First-principles data

Within r2SCAN+rVV10, Sn_3/F-TiN(111) (full F layer on the next N sites) (lowest-energy structure lying parallel to the surface) (remark: an idealized termination) is found to have a minimum Sn–Sn distance within the cluster of 2.83 Å, a shortest bond length to surface F of 3.32 Å, a total Bader charge of the cluster of 0.11 e, a cluster net spin magnetic moment from Hirshfeld analysis of 2.1 Bohr magnetons and an E$_{adh}$, frozen free-cluster reference (positive = bound) of 0.42 eV.